Computed values

| Compound | Case | Method | Remark | Conversion-step reaction energy (negative = exothermic) [eV] |
|---|---|---|---|---|
| pristine monoclinic ZrO2(-111) | reaction Zr* + 2 B(CH3)3(g) → [2 B in Zr's place, with 2 CH3 adsorbed]* + Zr(CH3)4(g) at a top Zr atom (originally bonded to 6 O), 1.33 nm² surface cell | rev-vdW-DF2//r2SCAN+rVV10 | not checked against measurements | 3.78 |
| (110) face of rutile TiO2 without adsorbates | reaction Ti* + TaF5(g) → [1 Ta in Ti's place, with 1 F adsorbed]* + TiF4(g) at a top Ti atom (originally bonded to 5 O), 1.15 nm² surface cell | ωB97M-V//r2SCAN+rVV10 | not checked against measurements; sensitive to the slab's thickness | -0.89 |
| bare bixbyite Y2O3(111) | reaction Y* + Al(C2H5)3(g) → [1 Al in Y's place]* + Y(C2H5)3(g) at a top Y atom (originally bonded to 5 O), 1.94 nm² cell | ωB97M-V//r2SCAN+rVV10 | not checked against measurements | 3.27 |
| clean (0001)-oriented surface of La2O3 in the hexagonal phase | reaction La* + NbCl5(g) → [1 Nb in La's place, with 2 Cl adsorbed]* + LaCl3(g) at a top La atom (originally bonded to 6 O), 1.20 nm² surface cell | rev-vdW-DF2//r2SCAN+rVV10 | not checked against measurements | -2.77 |
| bare (0001) face of alpha-phase Al2O3 | reaction Al* + SnCl4(g) → [1 Sn in Al's place, with 1 Cl adsorbed]* + AlCl3(g) at a top Al atom (originally bonded to 3 O), 1.37 nm² surface cell | ωB97M-V//r2SCAN+rVV10 | not checked against measurements | 0.58 |
| bare rutile SnO2(110) | reaction Sn* + 2 GaCl3(g) → [2 Ga in Sn's place, with 2 Cl adsorbed]* + SnCl4(g) at a top Sn atom (originally bonded to 5 O), 1.29 nm² cell | r2SCAN+rVV10 | not checked against measurements; sensitive to the slab's thickness; the new atom lies far from the old one's site | -2.72 |
| adsorbate-free NiO(100) | reaction Ni* + GaCl3(g) → [1 Ga in Ni's place, with 1 Cl adsorbed]* + NiCl2(g) at a top Ni atom (originally bonded to 5 O), 1.38 nm² surface cell | RPBE//r2SCAN+rVV10 | not checked against measurements | -0.03 |